{"compound": "pristine Ru(0001) compared to a-SiO₂ with a surface OH density of 4.1 per nm²", "system": "initial uptake of RuO4 after the inhibitor 1,2,4-triazole (100 Pa; a layer with a one-molecule gap in each cell wherever it stays), at 10 Pa precursor", "method": "transition-state theory on rev-vdW-DF2//r2SCAN+rVV10 (no better than guessing on published processes)", "remark": "this method missed its lab check on sticking probabilities; first steps on ideal surfaces, not a film's selectivity; one patch of a glass that a learned potential made; the limits are for a further step that takes 1 s or no time; the slab has a lower form; this approach missed its lab check on selectivity; uptake on Ru(0001) may be too high", "lower limit of log10 of the uptake-rate ratio Ru(0001)/SiO₂ at 150 °C": 12.2, "lower limit of log10 of the uptake-rate ratio Ru(0001)/SiO₂ at 250 °C": 10.7, "lower limit of log10 of the uptake-rate ratio Ru(0001)/SiO₂ at 350 °C": 9.6, "upper limit of the log10 uptake-rate ratio Ru(0001)/SiO₂ at 150 °C": 24.7, "upper limit of the log10 uptake-rate ratio Ru(0001)/SiO₂ at 250 °C": 23.1, "upper limit of the log10 uptake-rate ratio Ru(0001)/SiO₂ at 350 °C": 21.9}